{"formula": "BaZn2AlGe", "sg": "I4mm, #107", "case": "neutral Zn vacancy (V_Zn), pure-element reservoirs, 25-atom supercell", "xc": "r2SCAN meta-GGA", "formation energy [eV]": 1.05}
{"formula": "La8P3NTe4", "sg": "R-3m, #166", "case": "neutral Te interstitial (Te_i), pure-element reservoirs, 32-atom supercell", "xc": "PET-OMAD-S (machine-learned potential)", "formation energy [eV]": -1.06}
{"formula": "Li2UN2", "sg": "P-3m1, #164", "case": "neutral Li vacancy (V_Li), pure-element reservoirs, 30-atom supercell", "xc": "r2SCAN meta-GGA", "remark": "doubtful: the cell isn't fully relaxed", "formation energy [eV]": -0.10}
{"formula": "ZnTa2N4", "sg": "Fd-3m, #227", "case": "neutral Zn vacancy (V_Zn), pure-element reservoirs, 28-atom supercell", "xc": "r2SCAN+D3(BJ)", "formation energy [eV]": 5.30}
{"formula": "LaAl2Si2", "sg": "P-3m1, #164", "case": "neutral Si vacancy (V_Si), pure-element reservoirs, 45-atom supercell", "xc": "r2SCAN+SOC", "remark": "doubtful: it includes the strain energy of another functional's geometry", "formation energy [eV]": 2.18}
{"formula": "double perovskite Sr2CoOsO6", "sg": "I4/m, #87", "case": "neutral Co-on-Os antisite defect (Co_Os), pure-element reservoirs, 40-atom supercell", "xc": "DFT (PBEsol)", "remark": "doubtful", "formation energy [eV]": 0.41}
{"formula": "SrPt5Sb", "sg": "P-1, #2", "case": "neutral Sb vacancy (V_Sb), pure-element reservoirs, 42-atom supercell", "xc": "r2SCAN-L", "remark": "doubtful: it includes the strain energy of another functional's geometry", "formation energy [eV]": 2.63}
{"formula": "Zr2Pt3Si4", "sg": "P21/c, #14", "case": "neutral Si vacancy (V_Si) (11-fold site), pure-element reservoirs, 36-atom supercell", "xc": "r2SCAN meta-GGA", "remark": "doubtful: the cells may differ in a second way, such as a distortion that only some of them made, so their differences needn't come from the stated change", "formation energy [eV]": 1.09}
{"formula": "Al4P2AsSb", "sg": "Amm2, #38", "case": "neutral P vacancy (V_P), pure-element reservoirs, 48-atom supercell", "xc": "PET-OMat-S (machine-learned potential)", "formation energy [eV]": 3.37}
{"formula": "HfTi4C5", "sg": "R-3m, #166", "case": "neutral Ti vacancy (V_Ti) (site 2 of 2), pure-element reservoirs, 40-atom supercell", "xc": "HSE06 hybrid DFT", "remark": "doubtful: it includes the strain energy of another functional's geometry", "formation energy [eV]": 10.63}
{"formula": "BaSrNCl", "sg": "R3m, #160", "case": "neutral O interstitial (O_i), pure-element reservoirs, 28-atom supercell", "xc": "MACE-MPA-0 (machine-learned potential)", "formation energy [eV]": -2.32}
{"formula": "Ca9Sn3O2", "sg": "P-3m1", "case": "neutral O vacancy, 28-atom cell, from the pure elements", "xc": "HSE06 hybrid DFT", "remark": "doubtful: it includes the strain energy of another functional's geometry", "formation energy [eV]": 6.62}
{"formula": "CsYCdBr6", "sg": "P312", "case": "neutral Br interstitial, 27-atom cell, from the pure elements", "xc": "r2SCAN meta-GGA", "formation energy [eV]": 0.54}
{"formula": "YCo3Ga2", "sg": "P6/mmm, #191", "case": "neutral Ga interstitial (Ga_i), pure-element reservoirs, 36-atom supercell", "xc": "HSE06 hybrid DFT", "remark": "doubtful: it includes the strain energy of another functional's geometry", "formation energy [eV]": 1.07}
{"formula": "Mg2IrAl3", "sg": "P63/mmc, #194", "case": "neutral Ir-on-Al antisite defect (Ir_Al), pure-element reservoirs, 36-atom supercell", "xc": "DFT-LDA", "remark": "doubtful: it includes the strain energy of another functional's geometry", "formation energy [eV]": -0.86}
{"formula": "CdZn6Te7", "sg": "R3m, #160", "case": "neutral Te vacancy (V_Te) (site 5 of 7), pure-element reservoirs, 42-atom supercell", "xc": "SevenNet-l3i5 (machine-learned potential)", "formation energy [eV]": 2.70}